DFT results

When the reaction Ti(NMe2)4 → C8H23N4Ti* + H* (by C-H scission; Ti(NMe2)4 = tetrakis(dimethylamido)titanium) at a full inhibitor layer of bis(dimethylamino)dimethylsilane (bound by SiMe2(NMe2)2 → SiC6H17N2* + ½ H2; 1.9 per nm²) on clean Ru(0001) surface (in-plane cell area 1.57 nm², pressure of the gas 10 Pa) is calculated with transition-state theory on optB88-vdW//r²SCAN+rVV10 (remark: not checked against measurements; the inhibitors move aside, over an unknown barrier; with estimated vibrations), the Arrhenius parameter E_a for the rate constant from the adsorbed state at 250 °C is 1.16 eV, the log10 of the first-order rate constant for reaction of the adsorbed species, in s⁻¹, at 250 °C is -3.0, the log k_b (base 10, backward reaction, s⁻¹) at 250 °C is 9.2 and the log10 γ (γ = reaction probability per collision) at 250 °C is -14.9. When the reaction O-H* + MoCl5 → O-MoCl4* + HCl on TiN(111) covered by a complete O layer continuing the N sublattice, with H on one third of the O atoms (in-plane cell area 0.93 nm², pressure of the gas 10 Pa) is calculated with transition-state theory on optB88-vdW//r²SCAN+rVV10 (remark: r2SCAN+rVV10 missed its lab check on sticking probabilities; includes a rearrangement of the surface; the saddle may be that of another motion), the Arrhenius parameter E_a for the rate constant from the adsorbed state at 250 °C is 0.95 eV and the log10 of the first-order rate constant for reaction of the adsorbed species, in s⁻¹, at 250 °C is 4.9. We ran transition-state theory on r²SCAN+rVV10 on the reaction O-H* + Ru(tmm)(CO)3 → O-Ru(CO)3(tmm·H)* (Ru(tmm)(CO)3 = tricarbonyl(trimethylenemethane)ruthenium) on OH-covered Cu2O(100) (5.6 bridging OH per nm²), a model for native Cu oxide (in-plane cell area 1.43 nm², pressure of the gas 10 Pa) (remark: this method missed its lab check on sticking probabilities; with estimated vibrations) and found that its Arrhenius parameter E_a for the rate constant from the adsorbed state at 250 °C is 0.86 eV, its lg(A/s⁻¹) for the forward reaction of the adsorbed reactant, T = 250 °C is 12.3, its log10 of the first-order rate constant for reaction of the adsorbed species, in s⁻¹, at 250 °C is 4.0, its log k_b (base 10, backward reaction, s⁻¹) at 250 °C is 5.5 and its log10 of the one-way (forward) rate per site in s⁻¹ at 250 °C, with no reverse reaction is -3.0. When the reaction Hf(NMe2)4 → C8H23HfN4* + H* (by C-H scission; Hf(NMe2)4 = tetrakis(dimethylamido)hafnium) at a full inhibitor layer of bis(dimethylamino)dimethylsilane (bound by SiMe2(NMe2)2 → SiC6H17N2* + ½ H2; 1.2 per nm²) on bare Pt(111) (1.67 nm² cell, gas at 10 Pa) is calculated with transition-state theory on r²SCAN+rVV10 (remark: not checked against measurements; an unconfirmed saddle; other bonds change too; with estimated vibrations), the Arrhenius parameter E_a for the rate constant from the adsorbed state at 250 °C is 0.65 eV, the lg(A/s⁻¹) for the forward reaction of the adsorbed reactant, T = 250 °C is 13.1, the log10 of the first-order rate constant for reaction of the adsorbed species, in s⁻¹, at 250 °C is 6.9, the log k_b (base 10, backward reaction, s⁻¹) at 250 °C is 4.3 and the log10 γ (γ = reaction probability per collision) at 250 °C is -0.4. We ran transition-state theory on ωB97M-V//r²SCAN+rVV10 on the reaction [CHO2]* + Mo(CO)6 → [CHO2]Mo(CO)5* + CO at a full inhibitor layer of HCOOH (bound by HCOOH + NH2* → CHO2* + NH3; 4.3 per nm²), less one molecule per cell, on a-Si3N4 surface bearing 4.3 NH2 groups and 4.3 NH groups per nm² (in-plane cell area 1.16 nm², pressure of the gas 10 Pa) (remark: not checked against measurements; its edge-sharing tetrahedra may be unusually reactive; one patch of a glass that a learned potential made; the slab has a lower form; with estimated vibrations) and found that its Arrhenius parameter E_a for the rate constant from the adsorbed state at 250 °C is 1.26 eV, its log10 of the first-order rate constant for reaction of the adsorbed species, in s⁻¹, at 250 °C is 1.2, its log k_b (base 10, backward reaction, s⁻¹) at 250 °C is 6.6, its E_a for desorption of the gaseous product (Arrhenius, 250 °C) is 0.15 eV, its 250 °C desorption rate constant of the gaseous product, as log10(k/s⁻¹) is 12.9 and its log10 γ (γ = reaction probability per collision) at 250 °C is -9.5. We ran transition-state theory on HSE06-D3(BJ)//r²SCAN+rVV10 on the reaction PH2(tBu) → PH(tBu)* + H* (opening one of the surface's Si-Si bonds; PH2(tBu) = (tert-butyl)phosphine) on Si(110) at 1 ML H coverage (one H on every top-layer Si) (in-plane cell area 1.25 nm², pressure of the gas 10 Pa) (remark: r2SCAN+rVV10 missed its lab check on sticking probabilities) and found that its Arrhenius parameter E_a for the rate constant from the adsorbed state at 250 °C is 1.45 eV, its log10 of the first-order rate constant for reaction of the adsorbed species, in s⁻¹, at 250 °C is -2.2, its log k_b (base 10, backward reaction, s⁻¹) at 250 °C is 2.9 and its log10 of the one-way (forward) rate per site in s⁻¹ at 250 °C, with no reverse reaction is -11.1. When the reaction O-H* + Hf(NMe2)4 → O-Hf(NMe2)3* + HNMe2 (Hf(NMe2)4 = tetrakis(dimethylamido)hafnium) at a full inhibitor layer of bis(dimethylamino)dimethylsilane (bound by SiMe2(NMe2)2 + H* → SiC4H12N* + C2H7N; 2.1 per nm²), less one molecule per cell, on amorphous SiO2 with 4.1 OH/nm² (in-plane cell area 1.45 nm², pressure of the gas 10 Pa) is calculated with transition-state theory on rev-vdW-DF2//r²SCAN+rVV10 (remark: not checked against measurements; from a constrained structure, not a true saddle; one patch of a glass that a learned potential made; the reference layer relaxed to a lower form; the slab has a lower form; with estimated vibrations), the Arrhenius parameter E_a for the rate constant from the adsorbed state at 250 °C is 0.22 eV, the log10 of the first-order rate constant for reaction of the adsorbed species, in s⁻¹, at 250 °C is 7.7, the log k_b (base 10, backward reaction, s⁻¹) at 250 °C is 1.7 and the log10 γ (γ = reaction probability per collision) at 250 °C is -5.9. When the reaction Si(NCO)4 → Si(NCO)3* + NCO* on bare Mo(110) (1.12 nm² cell, gas at 10 Pa) is calculated with transition-state theory on optB88-vdW//r²SCAN+rVV10 (remark: r2SCAN+rVV10 missed its lab check on sticking probabilities), the Arrhenius parameter E_a for the rate constant from the adsorbed state at 250 °C is 0.94 eV, the log10 of the first-order rate constant for reaction of the adsorbed species, in s⁻¹, at 250 °C is 4.5, the log k_b (base 10, backward reaction, s⁻¹) at 250 °C is 5.5 and the log10 of the one-way (forward) rate per site in s⁻¹ at 250 °C, with no reverse reaction is 4.0.